| formula | symmetry | system | theory | remark | result |
|---|---|---|---|---|---|
| diamond cubic silicon | Fd-3m, #227 | Mn interstitial defect next to a substitutional Au dopant (Mn_i–Au_Si), M_tot = 3 μ_B at q = +1, M_tot = 4 μ_B at q = 0 | r²SCAN | may be a broken-symmetry spin state; such barriers missed their lab check, and real ones can be far lower | non-radiative electron-capture barrier by Marcus theory, starting from charge state +1 0.59 eV; nonradiative hole capture barrier in the Marcus approximation, charge state 0 before capture 0.24 eV |
| 4H-silicon carbide | P63mc, #186 | interstitial C next to S on the C site (C_i–S_C), at a hexagonal (h) C lattice site, total spin moment 1 μB in the +1 charge state and 0 μB in the 0 charge state, a metastable rather than ground state in the 0 charge state | DD-r2SCAN | such barriers missed their lab check, and real ones can be far lower | nonradiative hole capture barrier in the Marcus approximation, charge state 0 before capture 0.68 eV |
| bixbyite indium oxide | - | Te on the O site (TeO), net spin moment: 1 μB for charge +3, 0 μB for charge +2, metastable defect configuration for charge +3 | r²SCAN | it has rearranged away from the named sites; one charge is never the lowest (negative U); the host also self-traps holes; from an extrapolated curve; such barriers missed their lab check, and real ones can be far lower | nonradiative hole capture barrier in the Marcus approximation, charge state +2 before capture 0.12 eV |
| anatase titanium dioxide | - | Ni on the Ti site (NiTi), M_tot = 2 μ_B at q = +2, M_tot = 1 μ_B at q = +1 | HSE06 | the same atoms are lower as another defect; from an extrapolated curve; such barriers missed their lab check, and real ones can be far lower | non-radiative electron-capture barrier by Marcus theory, starting from charge state +2 0.78 eV |
| monoclinic ZrO2 | P21/c | Pd on Zr's site, net spin 1 μB at charge -1 and 0 μB at charge -2, in a metastable form at charge -1 | HSE06 | the carrier changes its orbital on the way; the host also self-traps holes; such barriers missed their lab check, and real ones can be far lower | nonradiative hole capture barrier in the Marcus approximation, charge state -2 before capture 0.09 eV |
| monoclinic gallium oxide | - | O vacancy next to C on the O site (VO–CO), on O bonded to 3 Ga at 1.91 Å on average and O bonded to 4 Ga at 2.01 Å on average, magnetization 0 μB per cell at charge 0 and 1 μB per cell at charge -1 | HISS | one charge is never the lowest (negative U); one vibration describes it poorly; the host also self-traps holes; from an extrapolated curve; such barriers missed their lab check, and real ones can be far lower | nonradiative hole capture barrier in the Marcus approximation, charge state -1 before capture 0.58 eV |